DFT results

Calculations on the initial uptake of bis(ethylcyclopentadienyl)ruthenium after the inhibitor (dimethylamino)trimethylsilane (100 Pa; a layer with a one-molecule gap in each cell wherever it stays, which leaves SiOCH with none) on bare Cu(111) versus methylated amorphous SiO2 (a model of SiOCH), with 2.8 Si-CH3 and 1.4 OH per nm² (precursor at 10 Pa) with transition-state theory on r²SCAN+rVV10 (no better than guessing on published processes) (remark: this method missed its lab check on sticking probabilities; first steps on ideal surfaces, not a film's selectivity; one patch of a glass that a learned potential made; the limits are for a further step that takes 1 s or no time; the slab may have a lower form; this approach missed its lab check on selectivity; uptake on Cu(111) may be too high; uptake on SiOCH may be too high) yield a lower limit of log10 r_uptake(Cu(111)) − log10 r_uptake(SiOCH) at 150 °C of 16.4 and an orders of magnitude by which uptake on Cu(111) is faster than on SiOCH at 150 °C, upper limit of 22.8.